Calculated properties

vacuum-separated HfO<sub>2</sub> (111) slab containing 4 cation planes and constructed from the non-centrosymmetric orthorhombic structure (space group Pca2_1), c as the polar axis, uptake of 4 H<sub>2</sub>O per surface plus transfer of 1 H⁺ from the positive to the negative surface, cell area 45 Å² | PBEsol on r2SCAN+rVV10 geometries (remark: not checked against measurements; some molecules are loosely bound and turn easily; sensitive to the arrangement of H) | vacuum level at the polarization's positive face minus that at its negative face: 0.89 eV
vacuum-separated Hf<sub>0.5</sub>Zr<sub>0.5</sub>O<sub>2</sub> (001) slab containing 2 cation planes and constructed from the non-centrosymmetric orthorhombic structure (space group Pca2_1), polarization along the c axis, alternating Hf/Zr layers, OH⁻ added to the positive side and H⁺ to the negative side, 1 of each per 26 Å² surface cell | PBEsol on r2SCAN+rVV10 geometries (remark: not checked against measurements; it may have no barrier to the lower form; sensitive to the arrangement of H; only metastable) | vacuum level at the polarization's positive face minus that at its negative face: 0.41 eV
vacuum-separated ZrO<sub>2</sub> (001) slab containing 6 cation planes and constructed from the non-centrosymmetric orthorhombic structure (space group Pca2_1), polar axis: c, cell area: 27 Å², H<sub>2</sub>O uptake: 2 per face per cell, face labels: as-cut polarization | HSE06 on r2SCAN+rVV10 geometries (remark: not checked against measurements; the film left that phase as it relaxed, and what it became depends on the search; sensitive to the arrangement of H) | vacuum level at the polarization's positive face minus that at its negative face: -0.35 eV